First-principles data

At the r2SCAN meta-GGA level, DyNiGe2 (Immm) shows a zz component of the Ni electric-field-gradient tensor in its principal axis system of 2.38 ×10²¹ V/m², a nickel electric field gradient (EFG) asymmetry parameter of 0.97, a Ni quadrupolar coupling magnitude of 9.33 MHz and a highest zero-field quadrupole resonance frequency of the Ni nuclei of 5.35 MHz. At the r2SCAN meta-GGA level, In3Ga2 (P4/mbm) shows a zz component of the Ga electric-field-gradient tensor in its principal axis system of -3.37 ×10²¹ V/m², a gallium electric field gradient (EFG) asymmetry parameter of 0.17, a Ga quadrupolar coupling magnitude of 13.9 MHz and a highest zero-field quadrupole resonance frequency of the Ga nuclei of 6.99 MHz. According to r2SCAN+rVV10, C6H6Cl2FeN2S2 (No. 15) has a zz component of the S electric-field-gradient tensor in its principal axis system of 15.1 ×10²¹ V/m², a sulfur electric field gradient (EFG) asymmetry parameter of 0.29, a S quadrupolar coupling magnitude of 25.4 MHz, a highest zero-field quadrupole resonance frequency of the S nuclei of 12.9 MHz, a zz component of the Cl electric-field-gradient tensor in its principal axis system of -7.10 ×10²¹ V/m² and a chlorine electric field gradient (EFG) asymmetry parameter of 0.34. According to r2SCAN+rVV10, MnBeTlTe3 (No. 63) has a zz component of the Tl electric-field-gradient tensor in its principal axis system of 2.14 ×10²¹ V/m², a thallium electric field gradient (EFG) asymmetry parameter of 0.94, a zz component of the Be electric-field-gradient tensor in its principal axis system of 0.12 ×10²¹ V/m², a beryllium electric field gradient (EFG) asymmetry parameter of 1, a Be quadrupolar coupling magnitude of 0.147 MHz and a highest zero-field quadrupole resonance frequency of the Be nuclei of 0.085 MHz. At the r2SCAN meta-GGA level, Ga5Co6Ta (No. 65) shows a zz component of the Ta electric-field-gradient tensor in its principal axis system of 3.10 ×10²¹ V/m², a tantalum electric field gradient (EFG) asymmetry parameter of 0.37, a Ta quadrupolar coupling magnitude of 238 MHz and a highest zero-field quadrupole resonance frequency of the Ta nuclei of 50.2 MHz. At the r2SCAN+rVV10 level, AgTeBr4 (No. 66) shows a zz component of the Ag electric-field-gradient tensor in its principal axis system of 1.09 ×10²¹ V/m², a silver electric field gradient (EFG) asymmetry parameter of 0.05, a zz component of the Te electric-field-gradient tensor in its principal axis system of 39.7 ×10²¹ V/m² and a tellurium electric field gradient (EFG) asymmetry parameter of 0.03. According to r2SCAN+rVV10, Hg3Rb2Br8 (No. 12) has a zz component of the Rb electric-field-gradient tensor in its principal axis system of 1.14 ×10²¹ V/m², a rubidium electric field gradient (EFG) asymmetry parameter of 0.63, a Rb quadrupolar coupling magnitude of 3.69 MHz and a highest zero-field quadrupole resonance frequency of the Rb nuclei of 1.96 MHz. At the r2SCAN meta-GGA level, Cu4Nb4TaSi4 (No. 87) shows a zz component of the Si electric-field-gradient tensor in its principal axis system of 0.73 ×10²¹ V/m² and a silicon electric field gradient (EFG) asymmetry parameter of 0.58. At the r2SCAN+rVV10 level, YbGeBr4 (No. 10) shows a zz component of the Ge electric-field-gradient tensor in its principal axis system of -1.03 ×10²¹ V/m², a germanium electric field gradient (EFG) asymmetry parameter of 0.82, a Ge quadrupolar coupling magnitude of 4.89 MHz and a highest zero-field quadrupole resonance frequency of the Ge nuclei of 0.769 MHz. At the r2SCAN meta-GGA level, Ir6Sc2P (No. 225) shows a zz component of the Sc electric-field-gradient tensor in its principal axis system of 0.00 ×10²¹ V/m² and a zz component of the P electric-field-gradient tensor in its principal axis system of 0.00 ×10²¹ V/m². According to r2SCAN meta-GGA, Ga2AuBa8 (No. 12) has a zz component of the Ga electric-field-gradient tensor in its principal axis system of -3.95 ×10²¹ V/m², a gallium electric field gradient (EFG) asymmetry parameter of 0.69, a Ga quadrupolar coupling magnitude of 16.3 MHz and a highest zero-field quadrupole resonance frequency of the Ga nuclei of 8.80 MHz. According to r2SCAN meta-GGA, Pd5BaP2 (No. 71) has a zz component of the Ba electric-field-gradient tensor in its principal axis system of -3.90 ×10²¹ V/m², a barium electric field gradient (EFG) asymmetry parameter of 0.50, a Ba quadrupolar coupling magnitude of 22.3 MHz, a highest zero-field quadrupole resonance frequency of the Ba nuclei of 11.6 MHz, a zz component of the P electric-field-gradient tensor in its principal axis system of -5.27 ×10²¹ V/m² and a phosphorus electric field gradient (EFG) asymmetry parameter of 0.73. At the r2SCAN meta-GGA level, UGd2S5 (No. 62) shows a zz component of the Gd electric-field-gradient tensor in its principal axis system of 8.12 ×10²¹ V/m², a gadolinium electric field gradient (EFG) asymmetry parameter of 0.77, a Gd quadrupolar coupling magnitude of 249 MHz and a highest zero-field quadrupole resonance frequency of the Gd nuclei of 136 MHz. According to r2SCAN+rVV10, RuKCs2Cl6 (No. 225) has a zz component of the Cs electric-field-gradient tensor in its principal axis system of 0.42 ×10²¹ V/m², a cesium electric field gradient (EFG) asymmetry parameter of 0.79, a Cs quadrupolar coupling magnitude of 0.035 MHz, a highest zero-field quadrupole resonance frequency of the Cs nuclei of 0.007 MHz, a zz component of the K electric-field-gradient tensor in its principal axis system of 0.032 ×10²¹ V/m² and a potassium electric field gradient (EFG) asymmetry parameter of 0.22. At the r2SCAN meta-GGA level, RhFr3F7 (No. 127) shows a zz component of the Rh electric-field-gradient tensor in its principal axis system of -24.1 ×10²¹ V/m² and a rhodium electric field gradient (EFG) asymmetry parameter of 0.02. At the r2SCAN+rVV10 level, Al2AuAgTe4 (No. 121) shows a zz component of the Te electric-field-gradient tensor in its principal axis system of -23.3 ×10²¹ V/m² and a tellurium electric field gradient (EFG) asymmetry parameter of 0.58.